Calculated properties

## scheelite LaNbO4
DFT (r2SCAN) results
mean phonon frequency (La): 137 cm-1
mean phonon frequency (Nb): 261 cm-1
mean phonon frequency (O): 408 cm-1

## Rb2PtC2 (P-3m1)
DFT (r2SCAN) results
mean phonon frequency (Rb): 72 cm-1
mean phonon frequency (Pt): 101 cm-1
mean phonon frequency (C): 644 cm-1

## CaSO3 (P21/c)
DFT (r2SCAN) results
mean phonon frequency (Ca): 205 cm-1
mean phonon frequency (S): 523 cm-1
mean phonon frequency (O): 453 cm-1

## PdBe5 (F-43m)
DFT (r2SCAN) results
mean phonon frequency (Pd): 164 cm-1
mean phonon frequency (Be): 503 cm-1

## Ti5CuSb3 (P63/mcm)
DFT (r2SCAN) results
mean phonon frequency (Ti): 216 cm-1
mean phonon frequency (Cu): 137 cm-1
mean phonon frequency (Sb): 144 cm-1

## Ba3YFe2O9 (P3m1)
r2SCAN+U results
mean phonon frequency (Ba): 95 cm-1
mean phonon frequency (Y): 209 cm-1
mean phonon frequency (Fe): 320 cm-1
mean phonon frequency (O): 370 cm-1

## BaAg (Pnma)
DFT (r2SCAN) results
mean phonon frequency (Ba): 65 cm-1
mean phonon frequency (Ag): 68 cm-1

## Y2MgMnO6 (P21/c)
r2SCAN+U results
mean phonon frequency (Y): 183 cm-1
mean phonon frequency (Mg): 359 cm-1
mean phonon frequency (Mn): 356 cm-1
mean phonon frequency (O): 442 cm-1